{"formula": "EuAuGe", "sg": "No. 44", "xc": "r2SCAN", "interband ε2 (3 eV)": 15, "interband ε2 (5 eV)": 6.8}
{"formula": "Y2CoCuAl4", "sg": "Amm2", "xc": "r2SCAN", "interband ε2 (0.5 eV)": 36, "interband ε2 (0.75 eV)": 24, "interband ε2 (1 eV)": 23, "interband ε2 (1.25 eV)": 32, "interband ε2 (1.5 eV)": 26, "interband ε2 (2 eV)": 21}
{"formula": "MnSe₂", "sg": "No. 64", "xc": "r2SCAN+rVV10", "interband ε2 (3 eV)": 11, "interband ε2 (5 eV)": 5.4}
{"formula": "CaNiZn", "sg": "No. 62", "xc": "r2SCAN", "interband ε2 (3 eV)": 8.4, "interband ε2 (5 eV)": 2.9}
{"formula": "Ca₂CuZn₆", "sg": "No. 164", "xc": "r2SCAN", "interband ε2 (3 eV)": 5.1, "interband ε2 (5 eV)": 4.2}
{"formula": "Zr₃NiIr₂Ga₃", "sg": "No. 189", "xc": "r2SCAN", "interband ε2 (3 eV)": 19, "interband ε2 (5 eV)": 13}
{"formula": "NiRh5Ga4", "sg": "P4/mmm", "xc": "r2SCAN", "interband ε2 (3 eV)": 14, "interband ε2 (5 eV)": 5.0}
{"formula": "YNiO3", "sg": "R-3c", "xc": "r2SCAN+U", "interband ε2 (3 eV)": 2.4, "interband ε2 (5 eV)": 1.7}
{"formula": "Hf4GeSe5", "sg": "C2/m", "xc": "r2SCAN", "interband ε2 (0.5 eV)": 6.7, "interband ε2 (0.75 eV)": 3.0, "interband ε2 (1 eV)": 5.5, "interband ε2 (1.25 eV)": 3.9, "interband ε2 (1.5 eV)": 8.4, "interband ε2 (2 eV)": 10}
{"formula": "YCuBN", "sg": "No. 129", "xc": "r2SCAN", "interband ε2 (3 eV)": 3.5, "interband ε2 (5 eV)": 6.5}
{"formula": "Y₃Cu₆Ga₅", "sg": "No. 71", "xc": "r2SCAN", "interband ε2 (0.5 eV)": 65, "interband ε2 (0.75 eV)": 49, "interband ε2 (1 eV)": 37, "interband ε2 (1.25 eV)": 31, "interband ε2 (1.5 eV)": 23, "interband ε2 (2 eV)": 15}
{"formula": "Ti3SnCN", "sg": "P-3m1", "xc": "r2SCAN", "interband ε2 (3 eV)": 13, "interband ε2 (5 eV)": 10}
{"formula": "LaRuAsF", "sg": "P4/nmm", "xc": "r2SCAN", "interband ε2 (0.5 eV)": 0.80, "interband ε2 (0.75 eV)": 5.5, "interband ε2 (1 eV)": 6.2, "interband ε2 (1.25 eV)": 7.2, "interband ε2 (1.5 eV)": 11, "interband ε2 (2 eV)": 18}
{"formula": "KNi₂P₂", "sg": "No. 12", "xc": "r2SCAN", "interband ε2 (0.5 eV)": 6.2, "interband ε2 (0.75 eV)": 7.5, "interband ε2 (1 eV)": 8.1, "interband ε2 (1.25 eV)": 9.2, "interband ε2 (1.5 eV)": 12, "interband ε2 (2 eV)": 16}
{"formula": "AgGa₄", "sg": "No. 63", "xc": "r2SCAN", "interband ε2 (0.5 eV)": 78, "interband ε2 (0.75 eV)": 76, "interband ε2 (1 eV)": 58, "interband ε2 (1.25 eV)": 43, "interband ε2 (1.5 eV)": 41, "interband ε2 (2 eV)": 36}
{"formula": "HfMoCu", "sg": "No. 129", "xc": "r2SCAN", "interband ε2 (3 eV)": 22, "interband ε2 (5 eV)": 12}